First-principles data

At the PET-OMAD-S (machine-learned potential) level, Si₂CGe (P3m1) shows a cell volume per atom of 15 Å³ per atom. At the Tersoff (force field) level, Si₃Ge (P4̄m2) shows a cell volume per atom of 21 Å³ per atom. At the PET-OMat-S (machine-learned potential) level, Na₂CoRuO₄ (C2/m) shows a cell volume per atom of 11 Å³ per atom. According to MACE-MPA-0 (machine-learned potential), ZrTi₅N₆ (C2/m) has a cell volume per atom of 10 Å³ per atom.